Simulation summary

## Co in Fm-3m, -1.5% uniaxial strain along [110], other dimensions held
PET-OMat-S (machine-learned potential) results
ΔE vs. the undeformed cell: 2.637 meV per atom
uniaxial stress σ (positive in tension): -5.191 GPa